Calculated properties

We ran r²SCAN ΔSCF on r²SCAN+rVV10 geometries on a surface Y atom (bonded to 5 O, and to S of the adsorbate; 1.4 Å below the adsorbate-free surface's top heavy atom; one of 3 alike) beside reacted EtSH (split into C2H5S (on Y) and H (on O)) on fluorinated bixbyite-type Y2O3(111) with 3.1 F atoms/nm² in bridge sites (coverage 0.52 per nm²) (remark: its lab check passed, but had no case like this; its calibration, in a metal, may not carry over; other products may be lower; less sure for a transition metal in a compound) and found that its core-level Y 3d5/2 binding energy (from the vacuum level of the adsorbate-free surface, calibrated to one measured line) is 161.27 eV.